the dissociation of adsorbed H2 into 2 H adatoms on Mo(110) with (CH3)3CN preadsorbed at 2.9 nm⁻² (1.75 nm² of surface per periodic cell) was studied in harmonic transition-state theory on rev-vdW-DF2 (remark: this method missed its lab check on clean surfaces' barriers), where its log₁₀(k_−1/s⁻¹), reverse step, per site with θ = 1 for each reacting adsorbate, T = 300 °C equals 3.4 and its log10 of the reactive sticking coefficient at 300 °C, neglecting site blocking by the layer equals 0.0.